With rVV10, we obtain for an atomically thin sheet of monoclinic lead manganese bromide PbMnBr4 (P2/m) (2-layer-thick film) a total magnetic moment per atom of 0.8 μB/atom.
Calculations on the Ti_Zr defect in ordered ReO3-type ZrFeF6 (substituted fraction x = 1/4) with PBEsol+DMFT yield a maximum PM-phase persistent d-shell moment of 3.907 μB and a maximum instantaneous local moment of a d shell of 3.919 μB.
Calculations on NaYTl2Cl6 (R-3) with PBEsol yield an elastic modulus C13 of 11.77 GPa, an elastic modulus C33 of 18.58 GPa, an elastic modulus C44 of 6.89 GPa, a νH of 0.344, a longitudinal wave velocity of the polycrystalline aggregate of 2.397 km s⁻¹ and a transverse wave speed cT in a polycrystalline solid of 1.168 km s⁻¹.
With optB88-vdW, we obtain for Ru substituting for Ni in O1-NiO2 (P-3m1) (1 in 9) (remark: doubtful: it includes the strain energy of another functional's geometry) an energy of substitution of 0.1 eV.